Calculated properties

We ran B3LYP-D4/C-PCM with no outer waters on the [FeCl6]³⁻ anion in water (octahedral, S = 5/2) and found that its Fe–Cl bond distance is 2.461 angstrom.